DFT results

HSE06 ΔSCF run on In2O3(001) (bixbyite, Ia-3) with an amorphous Al2O3 overlayer, added Hf atom (bonded to 6 O at 2.04 to 2.22 Å; 3.7 Å into the bixbyite In2O3 from the interface) at Hf on In's site with added H (charge +2; 3.6 Å into the bixbyite In2O3 from the interface) in a stack (remark: atoms' shifts narrowly missed their lab check; one small model of the interface) finished: difference of the Hf 4f binding energy from that of gaseous HfF4 (the solid's counted from the valence band maximum of bixbyite In2O3, and the gas's from the vacuum level) = -10.88 eV
PBEsol ΔSCF on r²SCAN geometries run on W(110)/amorphous HfO2/W(110) with an excess of 6.2 O atoms nm⁻², Hf atom (bonded to 6 O at 2.03 to 2.37 Å and 1 H at 2.17 Å; bonded to the added H; 3.0 Å into the amorphous HfO2 from the electrode's outer plane) at H on O's site (1.3 Å outside the electrode's outer plane) in a stack (remark: atoms' shifts narrowly missed their lab check; one small model of the interface; the stack has a lower, rebuilt form; a final state screened by an electron from the metal, up to 1 eV under the poorly screened one; the oxide's binding energies are probably too high) finished: difference of the Hf 4f binding energy from that of gaseous HfF4 (the solid's counted from the Fermi level, and the gas's from the vacuum level) = -8.94 eV
r²SCAN ΔSCF run on monoclinic HfO2(001) sandwiched between Ti3AlC(001) electrodes, Hf atom (bonded to 7 O at 2.02 to 2.32 Å; bonded to the added O; 3.0 Å into the monoclinic HfO2(001) from the electrode's outer plane) at interstitial O (1.9 Å into the monoclinic HfO2(001) from the electrode's outer plane) in a stack (remark: atoms' shifts narrowly missed their lab check; one small model of the interface; the stack's own moments are left out; a final state screened by an electron from the metal, up to 1 eV under the poorly screened one; the oxide's binding energies are probably too high) finished: difference of the Hf 4f binding energy from that of gaseous HfF4 (the solid's counted from the Fermi level, and the gas's from the vacuum level) = -8.21 eV